DFT results

When unstrained CaMoO3 (perovskite type, Pnma) is measured, the density is 5.171 g/cm³ (X-ray cell volume). GGA-PBEsol predicts that CaMoO3 (space group Cmcm, no. 63) (under biaxial strain of -1.5% in the (001) plane) has an a of 2.869 Å, a unit-cell edge length b of 10.09 Å, a lattice constant c of 7.468 Å, a ρ of 5.656 g/cm3, an avg. NN distance r_NN of 2.070 Å and a smallest first-neighbour distance of calcium of 2.350 Å.
As measured, unstrained LiCl (NaCl structure, Fm-3m) has a band gap of 9.4 eV. GW (G₀W₀@PBE) predicts that rock-salt lithium chloride (space group Fm-3m, no. 225) (under biaxial strain of +1% in the (110) plane) has a computed band gap of 9.11 eV.
LDA gives Ti2CSi (space group Pmmn, no. 59) a near-Fermi-level density of states (DOS, window half-width ≈ 0.2 eV) of 0.406 states/eV per atom.
PET-OMat-S (machine-learned potential) predicts that CuCr2O4 (space group Fd-3m) (+1.5% biaxial strain in the (111) plane, other dimensions held) has an energy relative to the unstrained structure of 5.749 meV per atom and a ⟨σ_∥⟩ (tension positive) of 5.476 GPa.
PET-MAD-S 1.6 (machine-learned potential) gives K2Na3Br5 (space group I4/mmm, no. 139) a G_VRH of 10.94 GPa, a Hill Young's modulus E_H of 27.50 GPa, a single-crystal elastic constant C11 of 32.45 GPa, a single-crystal elastic constant C12 of 15.94 GPa, a single-crystal elastic constant C13 of 6.89 GPa and a single-crystal elastic constant C33 of 45.01 GPa.
GGA-PBE gives HfWO5 (space group Pmn21) (-0.5% biaxial strain in the (010) plane) (remark: doubtful: the k-points may have missed a band edge, or a crossing of bands) a computed band gap of 0.83 eV.
PBE+D3 gives As4P3Cl3 (space group Pc, no. 7) (ε_biax = +2.25% in the (001) plane, all other strains zero) a harmonic mean of the directional hole effective masses of 1.780 mₑ.
GFN1-xTB (tight binding) predicts that Ga3PAs2 (space group Cm, no. 8) (atomic ordering with Cm symmetry) has a volume per atom of 23.5 A^3/atom.
In experiments on unstrained LaAlO3 (perovskite), the band gap is 5.6 eV (d-state bandgap). HSE06@PBE gives LaAlO3 (lanthanum aluminate) (space group Imma, no. 74) (shear strain of +1.12% between the [100] and [010] directions) a computed band gap of 5.75 eV.
LDA gives rock-salt sodium hydride (ε_biax = +2% in the (001) plane, all other strains zero) a computed band gap of 3.47 eV.
GGA-PBE predicts that SnCdSeTe (space group P4/mmm, no. 123) has a volume per atom of 28.8 A^3/atom.
PBEsol+D3(BJ) predicts that Zn2PI (space group P3m1, no. 156) has a volume per atom of 23.8 A^3/atom.
GGA-PBE gives Sr2HfZrO6 (space group I4/m, no. 87) a volume per atom of 14.1 A^3/atom.
Experiment gives ZrC (Fm-3m) a zone-centre TO phonon of 13 THz (zone-centre optical mode, TO and LO not distinguished). GGA-PBEsol predicts that B1 zirconium carbide (remark: without LO-TO splitting) has a top zone-centre optical mode of 442 1/cm.
GGA-PBE predicts that Tm2VIr5C2 (space group P4/mbm, no. 127) has a formation energy of -0.20 eV atom⁻¹.
r2SCAN+rVV10 predicts that Co3Pd2Ni3 (space group Pm, no. 6) has a magnetization M of 1.10 μ_B/atom.